First-principles data

ωB97M-V/SMD//B3LYP-D4 with no outer waters run on [Cu(C10H12N2O8)]2- in aqueous media, distorted octahedral, doublet, ligand bound by 2 amine N and 4 carboxyl O; ligand, in any protonation state: ethylenediaminetetraacetate finished: Cu partial atomic charge (IAO) = 1.39 e, intrinsic atomic orbital charge on the ethylenediaminetetraacetate ligand = -3.39 e, spin population on Cu = 0.76
ωB97M-V/SMD//B3LYP-D4 with no outer waters run on aqueous species CuO(H2O)4⁺, square pyramidal, triplet finished: Cu partial atomic charge (IAO) = 1.41 e, average H2O ligand charge (IAO) = 0.08 e, IAO partial charge on the oxo oxygen = -0.74 e, IAO partial charge of the most positively charged hydrogen atom = 0.442 e, spin population on Cu = 0.72
ωB97M-V/SMD//B3LYP-D4 with no outer waters run on aqueous [Cu(CHN4)(H2O)2], T-shaped, singlet, ligand bound by 1 ring N; ligand, in any protonation state: tetrazolate (remark: a structure keeps a stray imaginary mode) finished: Cu partial atomic charge (IAO) = 0.71 e, intrinsic atomic orbital charge on the tetrazolate ligand = -0.79 e, average H2O ligand charge (IAO) = 0.04 e, IAO partial charge of the most positively charged hydrogen atom = 0.444 e
ωB97M-V/SMD//B3LYP-D4 with no outer waters run on aqueous species Cu(C2H2N3)(H2O)4⁺, square pyramidal, doublet, ligand bound by 1 ring N; ligand, in any protonation state: 1,2,3-triazole finished: Cu partial atomic charge (IAO) = 1.43 e, intrinsic atomic orbital charge on the 1,2,3-triazole ligand = -0.68 e, average H2O ligand charge (IAO) = 0.06 e, IAO partial charge of the most positively charged hydrogen atom = 0.445 e, spin population on Cu = 0.74
ωB97M-V/SMD//B3LYP-D4 with no outer waters run on neutral complex [Cu(C4H5NO4)(H2O)3] in water, octahedral, doublet, ligand bound by 1 amine N and 2 carboxyl O; ligand, in any protonation state: iminodiacetate finished: Cu partial atomic charge (IAO) = 1.38 e, intrinsic atomic orbital charge on the iminodiacetate ligand = -1.54 e, average H2O ligand charge (IAO) = 0.05 e, IAO partial charge of the most positively charged hydrogen atom = 0.438 e, spin population on Cu = 0.72
ωB97M-V/SMD//B3LYP-D4 with no outer waters run on aqueous species Cu(C2H7NO)(OH)(H2O)2⁺, square pyramidal, doublet, ligand bound by 1 alcohol OH and 1 amine N, protonated at coordinated alcohol O; ligand, in any protonation state: ethanolamine finished: Cu partial atomic charge (IAO) = 1.40 e, intrinsic atomic orbital charge on the ethanolamine ligand = 0.25 e, average H2O ligand charge (IAO) = 0.06 e, intrinsic atomic orbital (IAO) charge of the hydroxo ligand = -0.77 e, IAO partial charge of the most positively charged hydrogen atom = 0.435 e, spin population on Cu = 0.73